First-principles data

Compound & Case & Theory & Remark & Result \\
\hline
an O vacancy near the interface of SiO2 on Si(001) (model 3) & 5.6 Å into the amorphous SiO2 from interface 1, at a site bonded to 2 Si, Fermi level at the VBM of Si, against O2 molecules & r2SCAN & one site in one model; not checked against measurements & formation energy (charge +2) 8.17 eV; formation energy (charge 0) 5.99 eV \\
Zr⁻ + Cl channel of DEA to gaseous ZrCl & - & r2SCAN-D4//ωB97X-D3(BJ) & not checked against measurements; a ground state's spin is unsure; an atom's spin-orbit lowering may be too small & thermochemical threshold energy at 0 K 4.42 eV \\
fcc Cu Σ9 (114)[1$\bar{1}$0] symmetrical tilt grain boundary with Cl impurity & lowest-energy site, one solute atom per 1.08 nm² & r2SCAN & - & shortest Cl-Cu distance from the solute 2.59 Å; Bader charge of the Cl solute -0.60 e; Voronoi volume of the Cl solute 14.2 Å³ \\
bare (0001) face of ruthenium & reaction Ru(acac)2(CO)2 → Ru(acac)2(CO)* + CO* (Ru(acac)2(CO)2 = bis(acetylacetonato)dicarbonylruthenium) at a full inhibitor layer of aniline (bound by aniline → C6H6N* + ½ H2; 1.9 per nm²), less one molecule per cell,, lateral cell area 1.57 nm², under 10 Pa of gas & transition-state theory on optB88-vdW//r2SCAN+rVV10 & not checked against measurements; with estimated vibrations & Arrhenius activation energy of the reaction from the adsorbed state (250 °C) 0.15 eV; log10 of the rate constant of the reaction from the adsorbed state in s⁻¹ (250 °C) 11.6; log10 of the reverse rate constant in s⁻¹ (250 °C) 6.6; log10 of the reaction probability per collision (250 °C) 0.0 \\